DFT results

With LAK on r²SCAN geometries, we obtain for a Ga atom (bonded to 4 O and 1 H; to 5 O without the defect; 1.92 Å from the defect) at an O vacancy holding one H (charge -1; as H on metal; the missing O was bonded to 1 In, 2 Ga and 1 Zn; nearest metals Zn at 1.6 Å, Ga at 2.0 Å, Ga at 2.1 Å, In at 2.5 Å and Ga at 2.9 Å) in amorphous mixed oxide of indium, gallium and zinc in the atomic proportions 2:3:1 (remark: such values missed their lab check; a learned potential made the glass; it may ionize in a larger cell; metals trap two of the electrons, and in HSE06 such forms are almost never as stable as charge +1) a C_Q (e²qQ/h) of ⁷¹Ga of 23.1 MHz.